AlGaIn3P2As3 (Cm) / r²SCAN / computed min. direct gap 0.887 eV
Tl5VO4 (Pmn21) / PBE+U / heat of formation -1.24 eV/atom
h-boron nitride, uniaxial strain ∥ [0001]: +1% / r²SCAN+rVV10 (remark: doubtful) / directionally averaged hole effective mass (harmonic mean) 1.026 m0
FeSr2B6O12 (P-1) / PBE+U / maximum spin magnetic moment on a single atom 3.770 Bohr magnetons
CrHfN (Cmmm), under +2.25% shear between [100] and [001] / PBE / net magnetization 0.23 μB per atom
V2NbTiN4 (P3m1), ε_biax = -4.5% in the (0001) plane / PBEsol / DOS within ~0.2 eV of E_F 0.574 states/eV per atom / strain energy 89.98 meV atom⁻¹ / average in-plane stress (tensile positive) -9.662 GPa
Sr2MgBiO6 (Fm-3m) / LDA / cell volume per atom 13.2 Å³ per atom
CuW (P4/nmm), ε_biax = -0.8% in the (100) plane / PBEsol / unit-cell parameter c 5.451 Å / volumetric mass density 14.91 g/cm3 / avg. NN distance r_NN 2.564 Å / shortest W nearest-neighbour distance 2.614 Å / distance from tungsten to the furthest atom in its first coordination sphere 3.208 Å / strain component in the direction normal to (100) 0.959 %
WSnO5 (Amm2), ε_biax = -2% in the (010) plane / PBEsol / strain energy 15.12 meV atom⁻¹ / average in-plane stress (tensile positive) -8.896 GPa
Au2GeS3 (Cc) / PBEsol (remark: doubtful: the gap is so narrow that the bands may be inverted) / directionally averaged hole effective mass (harmonic mean) 0.307 m0
CFTSe (I-42m), uniaxial strain ∥ [110]: -1% / MACE-MPA-0 (machine-learned potential) / cell volume per atom 23.5 Å³ per atom
HgCd2MgTe4 (Pm) / PBEsol / unit-cell edge length a 6.464 Å / unit-cell parameter b 4.598 Å / unit-cell parameter c 9.179 Å / volumetric mass density 5.845 g/cm3 / avg. NN distance r_NN 2.800 Å / lattice parameter β (conventional cell) 90.00 °